Computed values

When CH8AsN3O4 (P21/c, #14) (external pressure of 2 GPa) is calculated with HSE06+D3, the longest center-to-vertex distance in the N coordination polyhedron is 1.016 Å and the ΔV/V is -7.975 %.
We ran HSE06+D3 on C16H8N2 (P-1, #2) (external pressure of 2 GPa) and found that its longest center-to-vertex distance in the N coordination polyhedron is 1.156 Å and its ΔV/V is -11.66 %.
We ran r2SCAN+D3(BJ) on C6H2Br2N2O (P212121, #19) and found that its longest center-to-vertex distance in the N coordination polyhedron is 1.366 Å.
We ran HSE06 hybrid DFT on Mg2TaN3 (C2/c) (+0.75% uniaxial strain along [010]) and found that its longest center-to-vertex distance in the N coordination polyhedron is 2.227 Å and its strain averaged over the two transverse directions is -0.256 %.
When HfMoWN3 (Imm2, #44) is calculated with r2SCAN meta-GGA, the longest center-to-vertex distance in the N coordination polyhedron is 2.133 Å.
We ran r2SCAN meta-GGA on tritantalum pentanitride (Cmcm, #63) and found that its longest center-to-vertex distance in the N coordination polyhedron is 2.265 Å.
We ran r2SCAN+D3(BJ) on C6H8N2O2 (P21/c) (at 2 GPa) and found that its longest center-to-vertex distance in the N coordination polyhedron is 1.367 Å and its ΔV/V is -9.455 %.
When C6H22Br4N2Sn (P-1, #2) (external pressure of 3 GPa) is calculated with r2SCAN+D3(BJ), the longest center-to-vertex distance in the N coordination polyhedron is 1.034 Å and the ΔV/V is -13.93 %.